{"formula": "Ga4N3As", "sg": "P3m1", "case": "-3% uniaxial strain along [1-100]", "xc": "GFN1-xTB (tight binding)", "E_strained − E_unstrained [meV/atom]": 4.707, "σ (uniaxial, tension positive) [GPa]": -3.270}
{"formula": "Nb4Ta3ZrN8", "sg": "P3m1", "case": "+1% biaxial strain in the (0001) plane, other dimensions held", "xc": "PET-MAD-S 1.6 (machine-learned potential)", "E_strained − E_unstrained [meV/atom]": 4.193, "direction-averaged in-plane stress σ_ip (positive for tension) [GPa]": 6.134}